Computed values

Calculations on wurtzite beryllia with PBEsol on HSE06 bands with spin–orbit coupling yield a directionally averaged electron mobility at 300 K of 454.1 cm²/Vs, an electron mobility perpendicular to the c axis at 300 K of 447.1 cm²/Vs and a mobility of electrons parallel to the c axis at T = 300 K of 468.2 cm²/Vs.
With PBEsol on HSE06 bands with spin–orbit coupling, we obtain for YScIn2N4 [I-4m2] a directionally averaged electron mobility at 300 K of 585.4 cm²/Vs, an electron mobility perpendicular to the c axis at 300 K of 462.7 cm²/Vs, a mobility of electrons parallel to the c axis at T = 300 K of 830.9 cm²/Vs, a mean mobility of electrons parallel to the strained plane at T = 300 K of 462.7 cm²/Vs, a μ_e,⊥(300 K) along the strain-plane normal of 830.9 cm²/Vs and a μ_h along c at 300 K of 14.75 cm²/Vs.